Compound; Symmetry; Case; Functional; Remark; Highest zone-center phonon frequency [cm⁻¹]
tetragonal BaLa2Hg3; P4/mmm, #123; -; DFT-HSE06; without LO-TO splitting; 93
rhombohedral Ba2PtSi; R3m, #160; -; DFT-PBEsol; without LO-TO splitting; 277
tetragonal Fe2PtPd; P4/mmm, #123; biaxial ε∥ = +0.8%, (001) plane; DFT-r2SCAN; without LO-TO splitting; 244
orthorhombic TiAg; Pmma, #51; -; DFT-r2SCAN; without LO-TO splitting; 220